Computed values

* AlN(10-10) surface with every topmost Al capped by one NH2 and every topmost N by one H, surface N atom (bonded to 2 H and Al, and to Hf of the adsorbate; donating 2 H bonds to N; 0.1 Å above the adsorbate-free surface's top heavy atom) beside intact adsorbed Hf(NMe2)4, surface coverage 1.08 nm⁻²: r²SCAN ΔSCF on r²SCAN+rVV10 geometries (remark: its lab check passed, but had no case like this) N 1s binding energy (referenced to the vacuum level of the adsorbate-free surface, calibrated to one measured line) 401.96 eV, N 1s BE shift from the substrate signal 1.09 eV, initial-state term of ΔE_B(N 1s) relative to the substrate line 0.40 eV, final-state contribution to the N 1s core-level shift relative to the substrate peak 0.69 eV
* hydroxylated monoclinic HfO2(001), with 7.6 bridging OH per nm², N atom (in C8H25N4Sn; bonded to 2 C and Sn; accepting an H bond from O) of reacted Sn(NMe2)4 (turned into C8H25N4Sn (with H from the slab, on Hf and O)), coverage 0.95 per nm²: PBEsol ΔSCF on r²SCAN+rVV10 geometries (remark: its lab check passed, but had no case like this; other products may be lower) N 1s binding energy (referenced to the vacuum level of the adsorbate-free surface, calibrated to one measured line) 403.44 eV
* (101) surface of α-cristobalite SiO2 bearing 2.4 trimethylsiloxy and 2.4 OH groups per square nanometer, N atom (in a molecule with no bond to the surface; bonded to 2 C and Sn; one of 3 alike) of intact adsorbed Sn(NMe2)4, surface coverage 0.61 nm⁻²: HSE06 ΔSCF on r²SCAN+rVV10 geometries (remark: its lab check passed, but had no case like this; one of several forms of this termination; at best metastable, as a reacted form is lower) N 1s binding energy (referenced to the vacuum level of the adsorbate-free surface, calibrated to one measured line) 402.91 eV
* clean (10-10)-oriented GaN surface, surface N atom (bonded to 3 Ga, and to Mg of the adsorbate; level with the adsorbate-free surface's top heavy atom) beside intact adsorbed MgCp2, surface coverage 1.01 nm⁻²: HSE06 ΔSCF on r²SCAN+rVV10 geometries (remark: its lab check passed, but had no case like this; partly dissociated, with a bond stretched by over 18%) N 1s binding energy (referenced to the vacuum level of the adsorbate-free surface, calibrated to one measured line) 401.33 eV, N 1s BE shift from the substrate signal -0.46 eV
* clean (10-10) surface of β-Si3N4, surface N atom (bonded to 3 Si; 2.0 Å below the adsorbate-free surface's top heavy atom; N-Si 1.73 to 1.75 Å) beside intact adsorbed SiMe3(NMe2), surface coverage 0.76 nm⁻²: r²SCAN ΔSCF on r²SCAN+rVV10 geometries (remark: its lab check passed, but had no case like this; a bond of the surface opens) N 1s binding energy (referenced to the vacuum level of the adsorbate-free surface, calibrated to one measured line) 402.97 eV, N 1s BE shift from the substrate signal -0.54 eV, initial-state term of ΔE_B(N 1s) relative to the substrate line -0.44 eV, final-state contribution to the N 1s core-level shift relative to the substrate peak -0.10 eV
* clean (100)-oriented TiN surface, N atom (in C4H12NSi; bonded to 2 C and Si, and to Ti of the surface) of the adsorbed product of the step SiH2(NEt2)2 → SiH2(NEt2)* + NEt2*, surface coverage 0.86 nm⁻²: RPBE ΔSCF on r²SCAN+rVV10 geometries (remark: its lab check passed, but had no case like this; the program warned about the relaxation's electronic state; the product may have lower forms; the hole is probably overscreened in this small cell) BE(N 1s) relative to the Fermi edge with single-line experimental calibration 399.95 eV, N 1s BE shift from the substrate signal 2.73 eV